First-principles data

- cubic Mg3 Y1 (space group Pm-3m): TM atomic volume 24.7 Å³/atom
- Mg2Bi3As (space group C2): SCAN atomic volume 30.7 Å³/atom
- tetragonal Mo1 Ni2 Ru2 (space group I4mm): PET-OMat-S (machine-learned potential) atomic volume 13.0 Å³/atom
- cubic In1 Pd3 (space group Pm-3m): LDA atomic volume 15.2 Å³/atom
- CdLaZnIn2 (space group I4mm): PBEsol atomic volume 23.5 Å³/atom
- trigonal Ca1 Cu2 Pb2 Sc1 (space group P-3m1): r2SCAN+rVV10 atomic volume 21.8 Å³/atom
- monoclinic Br1 I1 (space group P2_1/c), at a pressure of 1 GPa: rVV10 atomic volume 34.4 Å³/atom
- trigonal Cd3 Mg1 Se1 Te3 (space group P3m1), -1.5% [11-20] uniaxial strain: r²SCAN atomic volume 33.1 Å³/atom
- monoclinic Al1 Ga1 In2 Te4 (space group Cm): PET-OMat-S (machine-learned potential) atomic volume 33.1 Å³/atom
- rhombohedral Sc2 Si1 Te1 (space group R-3m): HSE03+SOC atomic volume 23.0 Å³/atom
- rhombohedral Mo1 Ta2 W4 (space group R-3m), +1.6% [0001] uniaxial strain: rVV10 atomic volume 17.0 Å³/atom
- trigonal ordered GaP0.75As0.25 (space group P3m1), under biaxial strain of +1% in the (11-20) plane: PBEsol+D3(BJ) atomic volume 20.9 Å³/atom